First-principles data

V2Pd (P4/nmm) by rev-vdW-DF2 -> density of states N(E) averaged over approximately EF ± 0.4 eV 0.979 states/eV per atom
Mg3Zn5S7Se (P3m1, No. 156), aluminum substitutional on zinc (Al(Zn)) (site 5 of 5), on 1 of 15 sublattice sites by LDA (remark: doubtful: it includes the strain energy of another functional's geometry) -> substitution energy 0.99 eV
ilmenite-type zinc metatitanate (R-3, No. 148), indium substitutional on zinc (In(Zn)), on 1 of 8 sublattice sites by PBEsol (remark: doubtful) -> cell spin magnetic moment 0.336 μB, largest local magnetic moment (spin contribution) 0.031 μB
Zr4PtGa (I422, No. 97), (100) face, 6.7 Å slab by r2SCAN -> specific surface energy 1.92 J/m²
BaSrCaRuO6 (F-43m, No. 216) by OFR2 (remark: not the ground state) -> atomic volume 14.0 Å³/atom
EuBi2O4Br (P4/mmm, No. 123), neutral missing bismuth atom (v(Bi)), supercell of 32 atoms by PBEsol -> mean outward NN displacement Δr around the defect 0.326 Å, largest atomic shift in the host crystal 0.336 Å
NbSe2ICl (P-1, No. 2), neutral missing chlorine atom (v(Cl)), supercell of 30 atoms by r2SCAN+D3(BJ) -> cell spin magnetic moment 1 μB, largest local magnetic moment (spin contribution) 0.714 μB
Pt3Ge2Si2 (P-1, No. 2), gallium substitutional on germanium (Ga(Ge)), on 1 of 10 sublattice sites by r2SCAN -> length of lattice vector a 3.779 Å, unit-cell parameter b 5.123 Å, unit cell dimension c 6.431 Å, average distance from the dopant site to its 5 nearest neighbors 2.534 Å, per-atom volume change ΔV/V0 -0.035 %
Ti4Si2CdSb5 (Cm, No. 8), distant dopant pair by r2SCAN -> density of states N(E) averaged over approximately EF ± 0.4 eV 0.541 states/eV per atom
YNi11Si (C2/m, No. 12) by r2SCAN+rVV10 -> density of states N(E) averaged over approximately EF ± 0.4 eV 0.995 states/eV per atom, spin polarization near EF -57.58 %, largest local magnetic moment (spin contribution) 0.665 μB
HgMg2SeSTe (Cm, No. 8) by PBEsol (remark: doubtful: the gap is so narrow that the bands may be inverted) -> directional harmonic mean hole mass ⟨1/mh*⟩⁻¹ 0.139 m_0
K2MnCl4Br2 (I4/mmm, No. 139) by PBEsol -> E_f -1.41 eV atom⁻¹
Ca5LaN4 (C2/m), (010) surface, 5.4 Å film by r2SCAN+SOC (remark: doubtful: it includes the strain energy of another functional's geometry) -> specific surface energy 1.13 J/m²
In3GaSe4 (P-1), Cd substituting for In (site 3 of 3), 1 in 12 by rVV10 -> length of lattice vector a 4.054 Å, unit-cell parameter b 7.038 Å, unit cell dimension c 16.92 Å, average distance from the dopant site to its 4 nearest neighbors 2.678 Å, per-atom volume change ΔV/V0 -0.685 %
InGa2Al2P5 (I-4m2, No. 119), neutral copper in an interstitial position (Cu(i)), 30-atom cell, chemical potentials of the pure elements by HSE06 (remark: doubtful: it includes the strain energy of another functional's geometry) -> defect formation enthalpy ΔHf 2.12 eV
ordered YTe0.5Se0.5 (P4mm, No. 99), neutral selenium antisite on the tellurium site (Se(Te)), 32-atom cell, chemical potentials of the pure elements by HSE06 (remark: doubtful: it includes the strain energy of another functional's geometry) -> defect formation enthalpy ΔHf -0.87 eV
Pb3Sn2Se5 (Immm, No. 71), (010) face, 9.1 Å slab by HSE06 -> specific surface energy 0.22 J/m²
Ga9TeSe5S3 (P3, No. 143), distant dopant pair by evGW0@PBEsol -> calculated largest energy gap near the Fermi level 1.836 eV, calculated E_LUMO − E_HOMO 1.836 eV
Mg3La4Co2 (P2/m, No. 10), (110) face, 6.6 Å slab by r2SCAN -> density of states N(E) averaged over approximately EF ± 0.2 eV 0.895 states/eV per atom
Lu3TlC (Pm-3m, No. 221), lanthanum substitutional on lutetium (La(Lu)), on 1 of 24 sublattice sites by PBEsol -> substitution energy 1.03 eV
Ta3WS7Se (Cm, No. 8), nitrogen substitutional on sulfur (N(S)) (site 6 of 7), on 1 of 21 sublattice sites by HSE06 -> density of states N(E) averaged over approximately EF ± 0.4 eV 0.345 states/eV per atom
Ag8Ge (I4/mmm), (100) surface, 4.3 Å film by LDA -> vacuum work function 4.64 eV
Ca2Sc3Se6 (C2/m) by SG4 -> atomic volume 23.5 Å³/atom
CdMg3Zn2Te6 (Cm) by LDA -> directional harmonic mean hole mass ⟨1/mh*⟩⁻¹ 0.323 m_0